Relaxed structures from a DFT study of the reaction Cr* + ZrCl4(g) → [1 Zr in Cr's place, with 1 Cl adsorbed]* + CrCl3(g) at a top Cr atom (originally bonded to 5 O) on bare Cr2O3(01-12)

They can include metastable forms and reference structures, such as a clean host or a free molecule. Learned potentials proposed many of the starting structures, and made any amorphous part.

A slab (ClCr59O90Zr, net moment 3 μB), relaxed in r2SCAN+rVV10 with the first 40 atoms held:
151
Lattice="11.2224 0 0 0.7753 11.764 0 0 0 30" pbc="T T F"
O 6.699 0.381 6.001
O 8.781 2.297 6
O 2.366 2.734 6.001
O 4.447 4.649 6.001
O 9.254 5.087 6.001
O 11.336 7.002 6
O 4.92 7.439 6.001
O 7.002 9.354 6
O 11.809 9.793 6
O 2.668 11.708 6
Cr 8.528 0.431 6.454
Cr 0.94 1.505 6.454
Cr 4.194 2.784 6.455
Cr 7.828 3.858 6.454
Cr 11.083 5.137 6.454
Cr 3.494 6.21 6.454
Cr 6.749 7.489 6.454
Cr 10.383 8.564 6.454
Cr 2.415 9.842 6.454
Cr 6.048 10.916 6.454
O 10.481 0.625 7.013
O 4.371 0.895 7.015
O 6.147 2.977 7.014
O 11.26 3.249 7.014
O 1.813 5.33 7.013
O 6.926 5.601 7.015
O 8.702 7.683 7.013
O 2.592 7.954 7.014
O 4.368 10.035 7.013
O 9.481 10.307 7.014
Cr 6.224 1.165 7.738
Cr 9.699 2.325 7.737
Cr 1.89 3.519 7.738
Cr 5.364 4.678 7.737
Cr 8.779 5.871 7.738
Cr 1.031 7.031 7.737
Cr 4.445 8.223 7.737
Cr 7.92 9.383 7.737
Cr 11.334 10.577 7.737
Cr 3.585 11.736 7.737
O 8.145 1.103 8.206
O 1.712 1.55 8.207
O 3.81 3.456 8.207
O 8.601 3.902 8.206
O 10.7 5.809 8.209
O 4.264 6.255 8.207
O 6.366 8.161 8.206
O 11.155 8.609 8.206
O 2.032 10.514 8.207
O 6.821 10.96 8.207
O 5.558 1.512 9.572
O 10.354 1.958 9.57
O 1.227 3.87 9.575
O 6.019 4.309 9.571
O 8.115 6.219 9.574
O 1.68 6.671 9.58
O 3.779 8.573 9.574
O 8.575 9.014 9.572
O 10.671 10.924 9.575
O 4.239 11.369 9.573
Cr 8.823 0.727 10.001
Cr 1.028 1.915 10.003
Cr 4.487 3.08 10.002
Cr 7.917 4.265 10.001
Cr 11.381 5.442 10.008
Cr 3.574 6.621 10.005
Cr 7.042 7.785 10.002
Cr 10.473 8.969 10.004
Cr 2.708 10.138 10.004
Cr 6.137 11.322 10.003
O 1.126 0.087 10.693
O 2.901 2.169 10.692
O 8.015 2.437 10.689
O 9.792 4.522 10.69
O 3.68 4.792 10.691
O 5.455 6.873 10.69
O 10.565 7.144 10.697
O 1.122 9.23 10.7
O 6.238 9.496 10.691
O 8.013 11.577 10.69
Cr 3.002 0.341 11.379
Cr 6.428 1.524 11.377
Cr 9.89 2.695 11.374
Cr 2.094 3.883 11.381
Cr 5.555 5.044 11.375
Cr 8.984 6.23 11.381
Cr 1.205 7.411 11.418
Cr 4.65 8.583 11.379
Cr 8.113 9.749 11.378
Cr 11.539 10.936 11.382
O 4.898 0.293 11.811
O 9.691 0.74 11.805
O 0.564 2.651 11.808
O 5.357 3.09 11.806
O 7.451 4.998 11.806
O 1.025 5.451 11.825
O 3.119 7.356 11.814
O 7.913 7.797 11.808
O 10.013 9.696 11.813
O 3.579 10.151 11.811
O 2.319 0.699 13.178
O 7.101 1.149 13.174
O 9.204 3.058 13.169
O 2.776 3.501 13.176
O 4.877 5.4 13.175
O 9.662 5.855 13.181
O 0.558 7.759 13.218
O 5.332 8.209 13.174
O 7.43 10.111 13.176
O 0.992 10.564 13.187
Cr 9.018 1.091 13.633
Cr 1.222 2.289 13.64
Cr 4.695 3.429 13.643
Cr 8.102 4.623 13.634
Cr 11.591 5.831 13.646
Cr 3.787 6.976 13.636
Cr 7.254 8.146 13.642
Cr 10.679 9.312 13.631
Cr 2.914 10.502 13.644
Cr 6.327 11.686 13.648
O 10.879 1.371 14.346
O 9.876 11.044 14.344
O 4.769 1.62 14.373
O 6.547 3.699 14.36
O 0.441 3.989 14.365
O 2.225 6.052 14.4
O 7.322 6.33 14.357
O 9.11 8.406 14.368
O 3.014 8.678 14.392
O 4.766 10.763 14.374
Cr 3.088 0.742 14.935
Cr 6.725 1.816 14.931
Cr 9.979 3.108 14.921
Cr 2.397 4.159 14.934
Cr 5.647 5.438 14.931
Cr 9.239 6.505 14.927
Cr 4.965 8.876 14.936
Cr 8.211 10.157 14.925
Cr 11.806 11.282 14.916
O 8.557 1.87 15.373
O 2.13 2.3 15.38
O 4.227 4.209 15.379
O 9 4.651 15.379
O 11.071 6.538 15.432
O 4.704 7.005 15.365
O 6.791 8.922 15.383
O 11.547 9.419 15.424
O 2.419 11.286 15.372
O 7.251 11.714 15.379
Zr 1.433 7.795 15.499
Cl 2.264 7.671 17.737

A slab (ClCr59O90Zr, net moment 3 μB), relaxed in r2SCAN+rVV10 with the first 40 atoms held:
151
Lattice="11.2224 0 0 0.7753 11.764 0 0 0 30" pbc="T T F"
O 6.699 0.381 6.001
O 8.781 2.297 6
O 2.366 2.734 6.001
O 4.447 4.649 6.001
O 9.254 5.087 6.001
O 11.336 7.002 6
O 4.92 7.439 6.001
O 7.002 9.354 6
O 11.809 9.793 6
O 2.668 11.708 6
Cr 8.528 0.431 6.454
Cr 0.94 1.505 6.454
Cr 4.194 2.784 6.455
Cr 7.828 3.858 6.454
Cr 11.083 5.137 6.454
Cr 3.494 6.21 6.454
Cr 6.749 7.489 6.454
Cr 10.383 8.564 6.454
Cr 2.415 9.842 6.454
Cr 6.048 10.916 6.454
O 10.481 0.625 7.013
O 4.371 0.895 7.015
O 6.147 2.977 7.014
O 11.26 3.249 7.014
O 1.813 5.33 7.013
O 6.926 5.601 7.015
O 8.702 7.683 7.013
O 2.592 7.954 7.014
O 4.368 10.035 7.013
O 9.481 10.307 7.014
Cr 6.224 1.165 7.738
Cr 9.699 2.325 7.737
Cr 1.89 3.519 7.738
Cr 5.364 4.678 7.737
Cr 8.779 5.871 7.738
Cr 1.031 7.031 7.737
Cr 4.445 8.223 7.737
Cr 7.92 9.383 7.737
Cr 11.334 10.577 7.737
Cr 3.585 11.736 7.737
O 8.144 1.103 8.205
O 1.712 1.55 8.205
O 3.811 3.456 8.207
O 8.602 3.902 8.206
O 10.7 5.81 8.208
O 4.263 6.255 8.207
O 6.366 8.159 8.206
O 11.155 8.608 8.208
O 2.031 10.512 8.207
O 6.822 10.961 8.206
O 5.559 1.513 9.571
O 10.353 1.955 9.568
O 1.224 3.869 9.571
O 6.019 4.311 9.572
O 8.122 6.219 9.575
O 1.678 6.674 9.591
O 3.779 8.57 9.573
O 8.577 9.014 9.572
O 10.672 10.92 9.576
O 4.239 11.365 9.57
Cr 8.821 0.726 10
Cr 1.026 1.912 9.999
Cr 4.49 3.081 10.003
Cr 7.919 4.27 10.004
Cr 11.374 5.436 10.006
Cr 3.578 6.618 10.005
Cr 7.049 7.78 10.003
Cr 10.471 8.966 10.004
Cr 2.709 10.136 10.004
Cr 6.138 11.323 10.003
O 1.127 0.085 10.691
O 2.902 2.167 10.686
O 8.016 2.437 10.688
O 9.793 4.517 10.692
O 3.682 4.791 10.694
O 5.456 6.87 10.689
O 10.573 7.146 10.712
O 1.123 9.224 10.704
O 6.236 9.494 10.69
O 8.012 11.577 10.69
Cr 3.006 0.339 11.373
Cr 6.429 1.526 11.378
Cr 9.888 2.694 11.376
Cr 2.095 3.876 11.375
Cr 5.562 5.044 11.381
Cr 8.992 6.221 11.407
Cr 1.211 7.402 11.408
Cr 4.654 8.579 11.376
Cr 8.106 9.748 11.381
Cr 11.54 10.938 11.38
O 4.899 0.293 11.809
O 9.689 0.737 11.801
O 0.565 2.646 11.803
O 5.36 3.091 11.809
O 7.453 4.999 11.807
O 1.014 5.443 11.815
O 3.119 7.349 11.816
O 7.916 7.796 11.806
O 10.009 9.705 11.813
O 3.58 10.148 11.809
O 2.322 0.694 13.173
O 7.097 1.155 13.176
O 9.204 3.055 13.169
O 2.781 3.485 13.164
O 4.891 5.396 13.188
O 9.647 5.86 13.205
O 5.336 8.192 13.166
O 7.436 10.114 13.179
O 0.981 10.566 13.193
O 0.547 7.768 13.262
Cr 9.011 1.097 13.626
Cr 1.222 2.275 13.629
Cr 8.116 4.647 13.65
Cr 11.538 5.756 13.628
Cr 3.807 6.96 13.63
Cr 7.266 8.133 13.645
Cr 10.622 9.355 13.628
Cr 2.914 10.512 13.636
Cr 6.333 11.685 13.648
Cr 4.703 3.43 13.652
O 10.878 1.366 14.332
O 9.863 11.052 14.346
O 4.766 1.619 14.374
O 6.543 3.703 14.372
O 0.437 3.961 14.353
O 2.235 6.024 14.36
O 7.308 6.327 14.37
O 9.104 8.414 14.362
O 3.014 8.678 14.372
O 4.762 10.764 14.359
Cr 3.092 0.742 14.931
Cr 6.722 1.817 14.939
Cr 9.965 3.101 14.93
Cr 2.399 4.143 14.915
Cr 4.968 8.883 14.911
Cr 8.201 10.137 14.948
Cr 11.797 11.301 14.914
Cr 5.657 5.445 14.956
Cr 9.187 6.528 15.138
Zr 1.316 7.8 15.224
O 8.555 1.853 15.37
O 2.129 2.291 15.376
O 4.218 4.207 15.387
O 8.977 4.61 15.387
O 11.106 6.452 15.432
O 4.675 7.013 15.382
O 6.762 8.937 15.359
O 2.415 11.284 15.37
O 7.24 11.713 15.38
O 11.533 9.447 15.458
Cl 8.71 7.175 17.243
